First-principles data

With r2SCAN, we obtain for Cd7S2Se3Te2 (R3m, no. 160) an orientationally averaged effective hole mass (harmonic average) of 0.275 mₑ.

With PBEsol, we obtain for HgLiSBr (P3m1, no. 156) an orientationally averaged effective hole mass (harmonic average) of 0.148 mₑ, a G_VRH of 10.37 GPa, a Young's modulus (Voigt–Reuss–Hill average) of 28.39 GPa, an elastic stiffness c11 of 64.75 GPa and an elastic stiffness c12 of 41.06 GPa.

With r2SCAN, we obtain for ZnCd2MgSe4 (R3m, no. 160) an orientationally averaged effective hole mass (harmonic average) of 0.354 mₑ.

With PBEsol+D3, we obtain for CdAuCsSe2 (Cmme, no. 67) (remark: doubtful) an orientationally averaged effective hole mass (harmonic average) of 0.692 mₑ.

With AM05, we obtain for Ga4BP5 (I-4m2, no. 119) an orientationally averaged effective hole mass (harmonic average) of 0.231 mₑ.

Calculations on Cd2Na2RbCsO4 (Cm, no. 8) with PBEsol (remark: doubtful) yield an orientationally averaged effective hole mass (harmonic average) of 2.413 mₑ.

Calculations on Hg4Mg2Te5Se (Cm, no. 8) with r2SCAN yield an orientationally averaged effective hole mass (harmonic average) of 0.155 mₑ, a maximum zone-centre vibrational frequency of the computational cell of 276.0 1/cm and an energy of mixing ΔE_mix (reference states: MgHg2Te3 and MgHg2Se3, both in space group Imm2) of -4.669 meV per atom.

With rVV10, we obtain for Bi4Se4I3Br (Cm) an orientationally averaged effective hole mass (harmonic average) of 0.846 mₑ, a G_VRH of 9.36 GPa, a Young's modulus (Voigt–Reuss–Hill average) of 24.45 GPa, a maximum zone-centre vibrational frequency of the computational cell of 165.0 1/cm, an energy of mixing ΔE_mix (reference states: BiSeI and BiSeBr, both in space group P21/m) of 2.028 meV per atom and a VRH Poisson's ratio of 0.306.

With AK13, we obtain for SnSi4O9 (C2, no. 5) (remark: doubtful) an orientationally averaged effective hole mass (harmonic average) of 3.391 mₑ.

Calculations on BiSbS2Te (P2/m, no. 10) with LDA yield an orientationally averaged effective hole mass (harmonic average) of 0.155 mₑ and a maximum zone-centre vibrational frequency of the computational cell of 246.2 1/cm.

With r2SCAN, we obtain for CuSiSbS (R3m, no. 160) an orientationally averaged effective hole mass (harmonic average) of 0.289 mₑ, a G_VRH of 38.21 GPa, a Young's modulus (Voigt–Reuss–Hill average) of 96.92 GPa, an elastic stiffness c11 of 130.6 GPa and an elastic stiffness c12 of 43.64 GPa.

With optB88-vdW, we obtain for La2S2Se (Immm, no. 71) (remark: doubtful) an orientationally averaged effective hole mass (harmonic average) of 0.922 mₑ.

Calculations on CsAcTe2 (P63/mmc) with r2SCAN yield an orientationally averaged effective hole mass (harmonic average) of 0.742 mₑ.

With r2SCAN, we obtain for Bi2BeK4 (R-3m, no. 166) (remark: doubtful) an orientationally averaged effective hole mass (harmonic average) of 1.596 mₑ.

With AM05, we obtain for Mg4Rb2KCsAs4 (I4mm, no. 107) an orientationally averaged effective hole mass (harmonic average) of 0.623 mₑ.

With TASK, we obtain for Zn2AsBr (P-4m2, no. 115) (remark: doubtful) an orientationally averaged effective hole mass (harmonic average) of 0.419 mₑ.